Formula  System  Method  Remark  Energy of the transition state relative to the neutral passivated site alone and a free H atom [eV]
dangling bond on an As atom bonded to two Ga and one As, near the interface of Al₂O₃ deposited on the As-terminated GaAs(001) surface  1.2 Å into the GaAs from interface 1, the upper As-terminated (001) face of GaAs against Al2O3, total charge 0, reaction: among the atoms of As• + HCl, a step that breaks Cl-H and forms As-H  r²SCAN  one path at one site in one model; a more direct path may be much lower; not checked against measurements  -1.23